Simulation summary

Q: What does PBE give for Pb$_{\mathrm{P}}$ (site 3 of 3) in monoclinic ordered Ta$_{0.25}$Nb$_{0.75}$P (C2, No. 5) (substituted fraction x = 1/16) (remark: doubtful: it includes the strain energy of another functional's geometry)?
A: The ΔE$_{sub}$ is 4.9 eV.

Task: estimate the PBE+D3(BJ) result for P$_{\mathrm{Se}}$ in hexagonal MoNbS$_{2}$Se$_{2}$ (P-6m2, No. 187) (substituted fraction x = 1/8).
Answer: ΔE$_{sub}$ 1.4 eV